DFT results

| formula | method | remark | result |
|---|---|---|---|
| monolayer PdSe2 on TaS2 | r²SCAN+rVV10 with HSE06 band edges | this method failed a lab check: a barrier's change between two contacts, against spectra | electron barrier 1.783 eV; hole barrier 0.462 eV |
| I-42m Cu2CdSnTe4(101) on P31c Si3N4(10-10) | r²SCAN+rVV10 | - | work of separation 1.33 J/m²; shortest distance across 2.11 Å; interface dipole 0.98 eV |